Computed values

r2SCAN+rVV10 gives the reaction Hf-O + HF → Hf-F + H-O of one molecule with one Hf-O bond in glassy HfAl2O5 (bare site, one typical 2.29 Å bond, target Hf with 7 O neighbors, leaving O with 3 Hf neighbors, angles to the bond 94° and 103°) (remark: a learned potential made the glass) a Bader charge on the attacked Hf atom of 2.65 e and a Bader effective charge of the departing O atom of -1.29 e.

r2SCAN+rVV10 predicts that the reaction Hf-O + HBr → Hf-Br + H-O of one molecule with one Hf-O bond in amorphous HfO2 (at one 2.12 Å bond picked as typical, with the attacked Hf bonded to 6 O, and the leaving O to 4 Hf at angles of 89°, 102° and 137° to the bond, in the product) (remark: a learned potential made the glass; other bonds change too; the molecule falls apart with no barrier) has a Bader charge on the attacked Hf atom of 2.54 e, a Bader effective charge of the departing O atom of -1.34 e, an atoms-in-molecules (AIM) net charge of the molecule's bromine of -0.57 e and a Bader effective charge of the H atom that undergoes transfer of 0.62 e.

r2SCAN+rVV10 gives the reaction Hf-N + H2O → Hf-OH + H-N of one molecule with one Hf-N bond in amorphous Hf2Si2O5N2 (at one 2.01 Å bond picked for a low transition state, with the attacked Hf bonded to 3 O and 2 N, and the leaving N to 4 Hf at angles of 96°, 103° and 151° to the bond, at the transition state) (remark: a learned potential made the glass; other bonds change too; the attacked bond doesn't fully break) a Bader charge on the attacked Hf atom of 2.46 e, a Bader effective charge of the departing N atom of -1.73 e, an atoms-in-molecules (AIM) net charge of the molecule's oxygen of -1.32 e and a Bader effective charge of the H atom that undergoes transfer of 0.57 e.

r2SCAN+rVV10 gives the reaction Hf-O + H2O → Hf-OH + H-O of one molecule with one Hf-O bond in glassy HfSiO4 (at one 1.98 Å bond picked as typical, with the attacked Hf bonded to 6 O, and the leaving O to 1 Si and 1 Hf at an angle of 134° to the bond, with the molecule beside it, before it reacts) (remark: a learned potential made the glass; other bonds change too) a Bader charge on the attacked Hf atom of 2.70 e, a Bader effective charge of the departing O atom of -1.49 e, an atoms-in-molecules (AIM) net charge of the molecule's oxygen of -1.31 e and a Bader effective charge of the H atom that undergoes transfer of 0.68 e.